{"compound": "La4CoTe2", "space_group": "I4/mmm", "system": "(100) face, slab thickness = 12.1 Å", "method": "r2SCAN", "work function [eV]": 2.55}
{"compound": "Sc3Zr", "space_group": "P6_3/mmc", "system": "(0001) face, slab thickness = 10.1 Å", "method": "r2SCAN", "work function [eV]": 3.69}